Formula; Space group; Case; Theory; Remark; Result
aqueous conversion of [WCl2(OH)3(H2O)]⁻ (octahedral, triplet) to [WOCl2(OH)(H2O)]⁻ (trigonal bipyramidal, singlet); -; H₂O(l) used to balance the equation; LC-ωPBE-D3(BJ)/SMD//B3LYP-D4 with no outer waters; not checked against measurements; ΔG°(25 °C) 64.1 kJ/mol
interstitial C at the Σ3 (111)[1-10] symmetric tilt grain boundary in fluorite NiSi2; -; one solute atom per 0.88 nm²; DFT (r2SCAN); not checked against measurements; interstitial segregation energy from bulk NiSi2 at the lowest-energy segregation site (negative if exothermic) -1.35 eV
interstitial O near SiO2 on Si-strained Si0.75Ge0.25(110); -; 3.3 Å inside a-SiO2 from interface 1, Si coordination number 2 (q = 0) and 2 (q = -2); DFT (r2SCAN); "one site in one model; shallow levels aren't counted; its rebonding leaves an atom further out short of a bond"; "q(EF = E_VBM), Si0.75Ge0.25 0.00 e; thermodynamically stable charge state at EF = E_CBM in Si0.75Ge0.25 -1 e"
diamond-cubic Ge; No. 227; Bi at a substitutional site neighboring P at a substitutional site, at the measured lattice, charge 0, C3v symmetry, local vibrational mode: the only one, 2-fold degenerate; RPBE; -; harmonic vibrational frequency (64-site supercell, single k-point) 358 cm-1
V_O defect in the vicinity of the interface between HfO2/SiO2 and Si0.75Ge0.25(001) coherently strained to Si; -; 2.6 Å into the amorphous SiO2 from interface 1, the upper (001) face of Si0.75Ge0.25 against SiO2, total charge 0, reaction: among the atoms of Si-Si + H2O, a step that breaks Si-H and O-H and forms Si-H and O-H; RPBE; "one path at one site in one model; not checked against measurements"; "initial-state energy, EIS, with the lone neutral site and H2O in the gas phase as the energy zero -1.95 eV; energy of the final state with respect to the neutral site plus free H2O -1.97 eV"
monoclinic ScAl7N8; No. 8; K substitutional on Sc, ordered phase of the alloy; hybrid DFT (HSE06); a further charge may be stable; "highest stable defect charge state 2 e; lower end of the stable charge-state range -2 e"
first transition state in aqueous cleavage of the Si-N bond of Si(CH3)(NH2)2-NHSiH3 (cluster model of SiCN) by HF2⁻ with NH4⁺; -; "3 further explicit waters, etchant at 1 mol/L, its parts already together, associative path; at this point: Si-F forms"; B3LYP-D4/C-PCM; -; "distance between the central Si and the leaving N 1.718 Å; magnitude of the unstable-mode frequency 117 cm-1; length of the forming Si–F bond 2.262 Å; angle of the bond being formed to the leaving-group bond 78 deg"
SiBrN(CH3)2* → SiN(CH3)2* + Br* on the Mo/Si-terminated (110) surface of tetragonal MoSi2; -; -; r2SCAN+rVV10//rev-vdW-DF2; not checked against measurements; reaction energy for separately adsorbed reactants and products -0.04 eV
amorphous In-Ga-Zn oxide (In:Ga:Zn = 5:1:3); -; "O atom (bonded to 3 In; 3.56 Å from the defect) at interstitial H (charge -1; as a hydroxyl; nearest metals Zn at 2.3 Å, Zn at 2.4 Å, In at 2.5 Å, Zn at 2.7 Å and Ga at 2.8 Å)"; DFT (r2SCAN); "such values missed their lab check; a learned potential made the glass; the structure isn't a minimum in HSE06; it may ionize in a larger cell; metals trap two of the electrons, and in HSE06 such forms are almost never as stable as charge +1; includes a lasting rearrangement of the glass"; "nuclear quadrupole coupling constant C_Q of ¹⁷O 4.53 MHz; electric field gradient asymmetry parameter 0.28"
monoclinic (P21/c) HfO2 with La on 3.12% of the cation sites and P on 3.12% of the cation sites; -; stress-free, one quasi-random Hf30LaPO64 cell; r2SCAN+rVV10; -; "average Bader charge of La 2.14 e; average Bader charge of Hf 2.72 e; average Bader charge of P 3.86 e; average Bader charge of O -1.37 e"
gaseous P(OH); -; name: hydroxophosphorus; G0W0@ωB97X-D3(BJ)//ωB97X-D3(BJ); not checked against measurements; "binding energy of occupied level 7, counted from the highest, with levels of like energy grouped 15.5 eV; binding energy of occupied level 8, counted from the highest, with levels of like energy grouped 16.8 eV; binding energy of occupied level 9, counted from the highest, with levels of like energy grouped 20.0 eV; binding energy of occupied level 10, counted from the highest, with levels of like energy grouped 20.7 eV; binding energy of occupied level 11, counted from the highest, with levels of like energy grouped 32.5 eV"
bare GaN(11-20) surface; -; neutral Sb atom on N's site, A = 1.14 nm² per surface cell; HSE06-D3(BJ)//r2SCAN+rVV10; r2SCAN+rVV10 missed its lab check; "segregation energy from the fifth atomic plane to the topmost plane (negative means favourable) -5.72 eV; energy of the substituent in layer 4 relative to layer 5 (negative if favourable) -0.13 eV"
α-cristobalite SiO2(101) with 4.9 Q³ silanols/nm²; -; "surface O atom (bonded to H and Si, and to Cr of the adsorbate; donating an H bond to O; 0.3 Å below the adsorbate-free surface's top heavy atom) beside the adsorbed product of the step Cr(CO)6 → Cr(CO)5* + CO, coverage = 0.61/nm2"; r2SCAN ΔSCF on r2SCAN+rVV10 geometries; "its lab check passed, but had no case like this; the product may have lower forms"; "O 1s BE (vs. E_vac of the adsorbate-free surface, one-point calibration to experiment) 538.85 eV; ΔEB(O 1s) relative to the substrate line 0.88 eV; initial-state O 1s chemical shift referenced to the substrate signal 0.86 eV; final-state (screening) contribution to the O 1s binding energy shift from the substrate line 0.02 eV"
reaction Al(CH3)2Cl* → Al(CH3)Cl* + CH3* on the Al/Co termination of CoAl(110) precovered by Cl at 6.6 per nm²; -; in-plane cell area 0.91 nm²; RPBE//rev-vdW-DF2; "an adsorbed state may be short-lived; may include the slab's own magnetism; the program warned about an electronic state; the layer rearranges into a higher form than its reference, and a lower one may exist; the reactant is unbound in this method, so this means little"; reaction barrier measured from the adsorbed reactant 0.40 eV
the reaction Zr(N(CH3)2)4(g) + 3/2 [AlI3]2(g) + 5/2 H2(g) → ZrAl3(s) + 4 CH3NCH2(g) + 9 HI(g); -; -; rev-vdW-DF2; this method missed its lab check, putting depositions too far uphill; "electronic contribution to the reaction energy 14.22 eV; free energy of reaction, ΔGr, at 200 °C and a partial pressure of 1 bar for each gas 7.84 eV; free energy of reaction, ΔGr, at 300 °C and a partial pressure of 1 bar for each gas 6.71 eV; free energy of reaction, ΔGr, at 400 °C and a partial pressure of 1 bar for each gas 5.58 eV"
substitutional nitrogen (N_O) near the interface in an amorphous Al2O3-on-InGa3Zn2O8 stack, both layers amorphous; -; at a depth of 0.2 Å in amorphous InGa3Zn2O8 from interface 1, with 1 Al, 1 Ga and 1 Zn nearest neighbors; TASK; "one site in one model; a metastable level in HSE06; includes a wider rearrangement of the stack; not converged with the cell's size; the same calculation in HSE06 missed its lab check"; E(+2/+1) − EV, with EV of amorphous InGa3Zn2O8 1.41 eV
amorphous Ga-Zn oxide (Ga:Zn = 1:5); -; "O atom (bonded to 1 Ga and 2 Zn; 3.57 Å from the defect) at an O vacancy (charge +2; the missing O was bonded to 1 Ga and 2 Zn; nearest metals Zn at 1.8 Å, Zn at 1.8 Å, Ga at 2.9 Å, Zn at 3.1 Å and Zn at 3.5 Å)"; DFT (r2SCAN); "not checked against measurements; a learned potential made the glass; without the cell's charged background, about 0.2 eV higher per unit of positive charge; with the core hole its sign may differ"; "initial-state ΔBE(O 1s) vs. the O mean in the defect-free film -0.30 eV; defect-induced initial-state shift in the O 1s binding energy of the same atom -0.08 eV"
cubic Al2Sc; No. 227; -; DFT (r2SCAN); not checked against measurements; area-normalised bulk conductance in the ballistic limit ([10-1] direction, 300 K) 0.544 ×10¹⁵ S/m²
substitutional nitrogen (N_O) near the interface in an amorphous SiO2-on-InGaZnO4 stack, both layers amorphous; -; at a depth of 0.8 Å in amorphous InGaZnO4 from interface 1, with 1 Ga, 1 In and 1 Si nearest neighbors; hybrid DFT (HSE06); "one site in one model; includes a wider rearrangement of the stack; not converged with the cell's size; an unsure charge correction; this method missed its lab check"; "effective correlation energy U for defect charge q = +4 -1.01 eV; effective correlation energy U for defect charge q = +3 0.52 eV"
C vacancy near the interface of SiO2 on the polar faces of 4H-SiC (model 3); -; 5.8 Å from interface 2 toward the 4H-SiC bulk, C face (000-1) of 4H-SiC in contact with SiO2, Si-coordinated site, CN = 4; hybrid DFT (HSE06); one site in one model; "total spin moment in charge state 0 0.00 μB; shortest Si-Si distance across the vacancy in charge state 0 2.61 Å"
cubic RuAl; No. 221; (311) cleavage, split across an interplanar gap of 0.45 Å, exposing ruthenium on one face and aluminum on the opposite face; r2SCAN+rVV10 on r2SCAN geometries; "not checked against measurements; r2SCAN probably overstates the clean faces' magnetism"; "relaxed W_sep (1×1 cell, total for the two surfaces) 6.21 J/m2; unrelaxed cleavage energy (total for both faces) 6.56 J/m2; critical stress σc for rigid cleavage, estimated at the r²SCAN peak-stress opening 37.6 GPa"
amorphous ternary oxide containing gallium and zinc in a mole ratio of 1 to 2; -; "O atom (bonded to 2 Ga and 1 Zn; 3.42 Å from the defect) at an O vacancy (charge +2; the missing O was bonded to 3 Zn; nearest metals Zn at 1.8 Å, Zn at 1.9 Å, Ga at 3.0 Å, Ga at 3.1 Å and Ga at 3.2 Å)"; HSE06 on r2SCAN geometries; "such values missed their lab check; a learned potential made the glass; includes a lasting rearrangement of the glass"; nuclear quadrupole coupling constant C_Q of ¹⁷O 5.51 MHz
fluorite CaF2; -; Y substitutional on Ca neighboring H in an interstitial position, charge 0, C4v symmetry, local vibrational mode: the 2nd highest of 3, 2-fold degenerate; PBEsol at r2SCAN's lattice; -; harmonic vibrational frequency 964 cm-1
the aqueous cleavage of the Si-N bond of Si(CH2SiH3)(OH)2-NHSiH3 (a cluster model of SiCN) by water (helped by NH3); -; 3 further explicit waters, etchant at 1 mol/L, associative path; PBE0-D3(BJ)/SMD//B3LYP-D4; "this method missed its lab check; the change with temperature is unreliable; ωB97M-V's Si-N barriers are far below those from measured etch rates"; log10(k_Eyring/s⁻¹) per bond at 80 °C with 1 mol/L etchant 1.0
bare Ta(110); -; "Ga atom (in CH3Ga; bonded to C, and to 3 Ta of the surface) of reacted GaMe3 (split into CH3Ga (on Ta) and 2 × CH3 (on Ta)), coverage 0.81 per nm²"; r2SCAN on r2SCAN+rVV10 geometries; other products may be lower; "ground-state q_Bader(Ga) 0.07 e; Ga Bader charge (core-hole state, incl. hole charge) -0.21 e; adsorbate Bader electron gain in the core-hole state (overstates charge transfer) 1.22"
hydrogen interstitial defect in amorphous In-Sn-Zn oxide of metal composition In:Sn:Zn = 1:1:1; -; independent structural model 5 with 150 atoms; hybrid DFT (HSE06); "a learned potential made the glass; not checked against measurements; the RPA puts such levels lower in energy"; "conduction band minimum minus the (+1/-1) transition level from the lowest formation energy over sites in each charge state (only the hydride included for -1) -1.05 eV; energy separation EC − ET for the +1/-1 transition between the lowest-energy sites of the two charge states -0.65 eV"
ScPtGa; Pnma; -; r2SCAN + Boltzmann transport; this method missed its lab check; "a-axis phonon-limited resistivity at 373 K 28.7 μΩ-cm; electrical resistivity due to phonon scattering at 373 K, current along b 34.0 μΩ-cm; c-axis phonon-limited resistivity at 373 K 52.6 μΩ-cm; orientationally averaged phonon-limited resistivity at 373 K 36.0 μΩ-cm"
HfZrO4; No. 7; Sc substitutional on Hf neighboring a Ta substitutional on Hf, polar orthorhombic phase, Hf and Zr in alternate (001) planes, charge 0, atom: O with 1 Ta at 2.00 Å, 2 Zr at 2.12 to 2.25 Å and 1 Sc at 2.42 Å, 2.0 Å from the defect; HSE06 ΔSCF on r2SCAN geometries; such values missed their lab check; "O 1s BE shift referenced to the same crystallographic site in the pristine host 0.14 eV; O 1s core-level binding energy shift relative to the average over O sites in the perfect crystal 0.38 eV"
reaction HI* → H* + I* on Rh(111) precovered with 1.9 (EtCp) per nm²; -; in-plane cell area 1.57 nm²; harmonic transition-state theory on RPBE//rev-vdW-DF2; "any barrier to entering the layer is left out; the saddle is mainly another motion than the bond's breaking"; log10 of the probability of reaction per impinging gas molecule at 300 °C, provided the layer does not block it -4.6
amorphous In-Ga-Zn oxide (In:Ga:Zn = 1:3:2); -; "Ga atom (bonded to 4 O; 3.44 Å from the defect) at an O vacancy (charge +2; the missing O was bonded to 2 Ga and 1 Zn; nearest metals Ga at 2.0 Å, Zn at 2.2 Å, Ga at 2.2 Å, Ga at 2.9 Å and Ga at 2.9 Å)"; DFT (r2SCAN); "not checked against measurements; a learned potential made the glass; without the cell's charged background, about 0.2 eV higher per unit of positive charge; with the core hole its sign may differ"; "initial-state ΔBE(Ga 1s) vs. the Ga mean in the defect-free film 0.17 eV; defect-induced initial-state shift in the Ga 1s binding energy of the same atom 0.26 eV"
protonolysis reaction In(CH3O)2(CH3)(g) + CH3OH(g) → In(CH3O)3(g) + CH4(g); -; -; PW6B95-D3(BJ)//ωB97X-D3(BJ); -; enthalpy change of the reaction at 298 K -22.2 kJ/mol
hexagonal Ta5N6; No. 193; Li in an interstitial position; RPBE on r2SCAN geometries; not checked against measurements; solution energy of Li relative to bulk Li -0.77 eV